r²SCAN gives triclinic BaZn₃(NH₂)₃ClF₄ [#1] a formation enthalpy of -1.41 eV/atom.
r2SCAN+rVV10 predicts that Na2H3IO6 [R3] has a formation enthalpy of -1.12 eV/atom.
r²SCAN predicts that tetragonal HfTaPb [#129] has a formation enthalpy of 0.04 eV/atom.
r2SCAN+rVV10 predicts that monoclinic Cs₂C₁₂Te₃ [#10] has a formation enthalpy of -0.23 eV/atom.
r²SCAN predicts that trigonal Co₂NiBe₃ [#164] has a formation enthalpy of -0.30 eV/atom.
r²SCAN gives Nb4O9(O2) [P1] a formation enthalpy of -2.59 eV/atom.
r2SCAN+rVV10 predicts that Li4BaSb2 [R-3m] has a formation enthalpy of -0.92 eV/atom.
r²SCAN predicts that monoclinic pentacopper silicide (Cu₅Si) [#12] has a formation enthalpy of -0.03 eV/atom.